{"compound": "hcp cobalt", "space_group": "P63/mmc", "method": "PBEsol", "lowest optical phonon at the zone centre (negative if imaginary) [cm⁻¹]": 163.8}
{"compound": "monoclinic CsGaSe2", "space_group": "C2/c", "system": "at 0.5 GPa", "method": "PBEsol", "lowest optical phonon at the zone centre (negative if imaginary) [cm⁻¹]": 27.94, "mean electronic relative permittivity": 4.756, "long-wavelength refractive index (mean over directions)": 2.181}
{"compound": "Ca6SSe3Te2", "space_group": "C2/m", "method": "PBEsol", "lowest optical phonon at the zone centre (negative if imaginary) [cm⁻¹]": 58.42, "mean electronic relative permittivity": 6.158, "mean lattice thermal conductivity at 300 K [W/(m K)]": 4.594, "mean lattice thermal conductivity at 300 K with a single isotope of each element [W/(m K)]": 4.688, "long-wavelength refractive index (mean over directions)": 2.481}
{"compound": "monoclinic Hf3S5Se", "space_group": "Cm", "method": "rVV10", "lowest optical phonon at the zone centre (negative if imaginary) [cm⁻¹]": 50.04}